Crystal  System  Theory  Remark  Huang–Rhys factor for lattice relaxation after the charge-state change 0 → +1, evaluated in charge state +1  Effective phonon energy ħΩ in charge state +1, along the +1/0 configuration coordinate [meV]  Huang–Rhys factor for lattice relaxation after the charge-state change +1 → 0, evaluated in charge state 0  Effective phonon energy ħΩ in charge state 0, along the +1/0 configuration coordinate [meV]  Emission bandwidth at 0 K for hole capture by a center of charge 0 [eV]
alpha-quartz SiO2  tin replacing silicon complexed with hydrogen in an interstitial position, net spin 0 μB at charge +1 and 1 μB at charge 0  HISS  one vibration describes it poorly; such values missed their lab check  97  22  74  25  0.60